Calculated properties

At the PBEsol level, Sc2InGaO6 (space group R3) shows an electron effective mass of 0.38 m_e.
According to PBE0, the (11-20) surface of KYF4 (space group R-3m) (10.1 Å film) has a theoretical smallest direct gap of 8.939 eV.
At the SevenNet-0 (machine-learned potential) level, a (110) slab of RhPd (space group P4/mmm) (film thickness 7.7 Å) shows a surface energy of 1.37 J/m2.
At the PBEsol level, the (110) surface of RuCoAl2 (space group P4/mmm) (6.2 Å film) shows a mean distance to the nearest neighbour of 2.472 Å, a distance between the film's outermost nuclei of 4.155 Å and a shortest distance between two atoms of 2.400 Å.
According to r²SCAN, the neutral arsenic vacancy in InAlAsP (space group Pmm2) (32-site supercell, all Δμ = 0 relative to the elemental phases) (remark: doubtful: it includes the strain energy of another functional's geometry) has a formation energy of 3.35 eV.
At the PBEsol level, a (010) slab of Fe$_2$GeSi (space group Pmn2$_1$) (film thickness 11.0 Å) shows a mean distance to the nearest neighbour of 2.348 Å, a distance between the film's outermost nuclei of 10.40 Å and a shortest distance between two atoms of 2.252 Å.
According to PBE, TiO2 (space group P42/nmc) has a lattice constant a of 3.389 Å, a lattice constant c of 5.342 Å, a density of 4.324 g/cm³, a mean distance to the nearest neighbour of 1.890 Å and a mean distance from Ti to its 4 nearest neighbours of 1.890 Å. As measured, TiO2 (α) has a density of 4.14 g/cm³.
At the PBE+D2 level, a (001) thin film of MgFe$_2$O$_3$ (around 13 angstroms thick, outermost iron swapped out for nickel) (remark: doubtful) shows a work function of 4.38 eV.